DFT results

C on Al's site next to Y on Al's site in alpha-Al2O3 (space group R-3c) (charge +2, spin 1/2, about C1 symmetry, nucleus: Al with 6 O at 1.81 to 2.01 Å, 2.01 Å from the atom with the most spin) was studied in PBEsol on HSE06 geometries (remark: the isotropic part lacks core polarization), where its ²⁷Al Fermi contact coupling A$_{iso}$ equals -11.4 MHz and its b(²⁷Al) = (A$_∥$ − A$_{iso}$)/2 equals 0.48 MHz.